At the r2SCAN level, ErCo6Ge6 (P6/mmm) shows an absorption cross section per unit volume of a small sphere in water from 400 to 700 nm of 12 μm²/μm³ and an absorption cross section per unit volume of a small sphere in water from 700 to 1350 nm of 4.8 μm²/μm³. At the r2SCAN level, Mn2TiSb (Fm-3m) shows an absorption cross section per unit volume of a small sphere in water from 400 to 700 nm of 14 μm²/μm³ and an absorption cross section per unit volume of a small sphere in water from 700 to 1350 nm of 4.1 μm²/μm³. According to r2SCAN, ErRhIn (P-62m) has an absorption cross section per unit volume of a small sphere in water from 400 to 700 nm of 17 μm²/μm³ and an absorption cross section per unit volume of a small sphere in water from 700 to 1350 nm of 6.1 μm²/μm³. At the r2SCAN level, Ba2Ag3Al5 (Ibam) shows an absorption cross section per unit volume of a small sphere in water from 400 to 700 nm of 21 μm²/μm³ and an absorption cross section per unit volume of a small sphere in water from 700 to 1350 nm of 5.6 μm²/μm³. According to r2SCAN, Ti4CuGaN2 (P-6m2) has an absorption cross section per unit volume of a small sphere in water from 400 to 700 nm of 14 μm²/μm³ and an absorption cross section per unit volume of a small sphere in water from 700 to 1350 nm of 5.4 μm²/μm³. At the r2SCAN level, IrAl3 (Cmcm) shows an absorption cross section per unit volume of a small sphere in water from 400 to 700 nm of 9.6 μm²/μm³ and an absorption cross section per unit volume of a small sphere in water from 700 to 1350 nm of 3.9 μm²/μm³. At the r2SCAN level, MgRh4Ir (C2/m) shows an absorption cross section per unit volume of a small sphere in water from 400 to 700 nm of 8.9 μm²/μm³ and an absorption cross section per unit volume of a small sphere in water from 700 to 1350 nm of 1.9 μm²/μm³. According to r2SCAN+rVV10, Ba4AuSe3 (Pm-3m) has an absorption cross section per unit volume of a small sphere in water from 400 to 700 nm of 2.3 μm²/μm³ and an absorption cross section per unit volume of a small sphere in water from 700 to 1350 nm of 0.81 μm²/μm³.